| compound | symmetry | theory | remark | mixing enthalpy with respect to P21/m Y4In2O and P21/m Y4Ga2O [meV/atom] |
|---|---|---|---|---|
| Ga3 In1 O2 Y8 | Pm, No. 6 | SevenNet-l3i5 (machine-learned potential) | - | 14.82 |
| Y4InGaO | Pm | GAM | doubtful: it includes the strain energy of another functional's geometry | 14.25 |